Task: estimate the r2SCAN result for SrPd3O6 (space group Cmmm).
Answer: onset of interband transitions 0.53 eV, solar absorptance α_s (opaque) 59 %, luminous transmittance of a 10 nm thick film 33 %, bandwidth of hyperbolic dispersion 0.00 eV and average interband dielectric loss factor ε″ over the 800–2500 nm band 6.6

Task: estimate the r2SCAN result for CuCr4GeS8 (space group F-43m).
Answer: onset of interband transitions 0.55 eV, solar absorptance α_s (opaque) 65 %, luminous transmittance of a 10 nm thick film 39 % and average interband dielectric loss factor ε″ over the 800–2500 nm band 4.2

Task: estimate the r2SCAN+rVV10 result for WMo2Te2S4 (space group P3m1).
Answer: onset of interband transitions 0.99 eV, solar absorptance α_s (opaque) 61 %, luminous transmittance of a 10 nm thick film 36 %, bandwidth of hyperbolic dispersion 0.00 eV and average interband dielectric loss factor ε″ over the 800–2500 nm band 2.5

Q: What does r2SCAN give for YScAg2Ge2 (space group P3m1)?
A: The onset of interband transitions is 0.33 eV, the solar absorptance α_s (opaque) is 49 %, the luminous transmittance of a 10 nm thick film is 17 %, the bandwidth of hyperbolic dispersion is 0.00 eV and the average interband dielectric loss factor ε″ over the 800–2500 nm band is 14.

Q: What does r2SCAN give for Li3NdBi2 (space group P-3m1)?
A: The onset of interband transitions is 0.90 eV, the solar absorptance α_s (opaque) is 56 %, the luminous transmittance of a 10 nm thick film is 33 %, the bandwidth of hyperbolic dispersion is 0.00 eV and the average interband dielectric loss factor ε″ over the 800–2500 nm band is 6.2.

Task: estimate the r2SCAN+U result for delafossite EuCuO2.
Answer: onset of interband transitions 0.65 eV, solar absorptance α_s (opaque) 83 %, luminous transmittance of a 10 nm thick film 92 %, bandwidth of hyperbolic dispersion 0.00 eV and average interband dielectric loss factor ε″ over the 800–2500 nm band 2.8

Q: What does r2SCAN+rVV10 give for the strontium gallium tin phosphide Sr2GaSnP (space group P21/m)?
A: The onset of interband transitions is 0.69 eV, the solar absorptance α_s (opaque) is 61 %, the luminous transmittance of a 10 nm thick film is 39 %, the bandwidth of hyperbolic dispersion is 0.00 eV and the average interband dielectric loss factor ε″ over the 800–2500 nm band is 8.7.

Task: estimate the r2SCAN+rVV10 result for PaPuSe4 (space group P4/mmm).
Answer: onset of interband transitions 0.33 eV, solar absorptance α_s (opaque) 65 %, luminous transmittance of a 10 nm thick film 37 %, bandwidth of hyperbolic dispersion 0.00 eV and average interband dielectric loss factor ε″ over the 800–2500 nm band 4.6

Task: estimate the r2SCAN result for NaAlGe (space group P4/nmm).
Answer: onset of interband transitions 0.43 eV, solar absorptance α_s (opaque) 61 %, luminous transmittance of a 10 nm thick film 34 %, bandwidth of hyperbolic dispersion 0.07 eV and average interband dielectric loss factor ε″ over the 800–2500 nm band 1.8

Task: estimate the r2SCAN+rVV10 result for the sodium hafnium tin selenide Na2HfSnSe4 (space group P2/m).
Answer: onset of interband transitions 1.30 eV, solar absorptance α_s (opaque) 68 %, luminous transmittance of a 10 nm thick film 47 %, bandwidth of hyperbolic dispersion 0.00 eV and average interband dielectric loss factor ε″ over the 800–2500 nm band 0.56

Task: estimate the r2SCAN result for ScCu4In (space group F-43m).
Answer: onset of interband transitions 0.65 eV, Q_LSP (−ε′/ε″) at 633 nm 0.80, solar absorptance α_s (opaque) 32 %, luminous transmittance of a 10 nm thick film 19 % and average interband dielectric loss factor ε″ over the 800–2500 nm band 48

Q: What does r2SCAN+rVV10 give for the barium titanium selenide BaTiSe3 (space group C2221)?
A: The onset of interband transitions is 0.36 eV, the solar absorptance α_s (opaque) is 67 %, the luminous transmittance of a 10 nm thick film is 46 %, the bandwidth of hyperbolic dispersion is 0.00 eV and the average interband dielectric loss factor ε″ over the 800–2500 nm band is 6.6.